Calculated properties

- methylated amorphous SiO2 (a model of SiOCH), with 2.8 Si-CH3 and 1.4 OH per nm², carrying the product of O-H* + Ru(C6H6)(chd) → O-Ru(C6H6)(chd·H)*, reaction Ru(C6H6)(chd·H)* + H2 → RuH(C6H6)(chd·H)* + H* (with that H on an atom that held the fragment), 1.45 nm² cell, gas at 10 Pa: transition-state theory on r2SCAN+rVV10 (remark: not checked against measurements; a lower path may exist; one patch of a glass that a learned potential made; the slab may have a lower form; with estimated vibrations) log10 of the frequency factor for reaction of the adsorbed molecule in s⁻¹ at 250 °C 10.8, log10 k_fwd (k_fwd in s⁻¹, adsorbed reactant) at 250 °C -1.7
- surface reaction Al(CH3)2(ads) + RuCl2(CO)3(ads) → Al(CH3)2Cl(ads) + RuCl(CO)3(ads) on Ru(0001): r2SCAN+rVV10//rev-vdW-DF2 (remark: the same calculation in rev-vdW-DF2 missed its lab check; only an estimate, as no saddle converged) E_act vs. separately adsorbed reactants 0.08 eV
- Ga-for-Ta substitution in amorphous TaN, mean value over the sites sampled: r²SCAN (remark: not checked against measurements; a learned potential made the glass; other atoms move most in some hops; only 2 sites gave a value; sites were chosen for an easy hop of the host's atom) activation barrier for a jump into an adjacent vacant Ta site 0.62 eV
- SiMe3Cl adsorbed on Si(100)-(2×1), with one OH and one H on each dimer, and every OH on the same side of the row, non-dissociative adsorption, θ = 0.85 nm⁻²: HSE06-D3//r2SCAN+rVV10 (remark: not checked against measurements) adsorption energy E_ads (negative = exothermic) -0.53 eV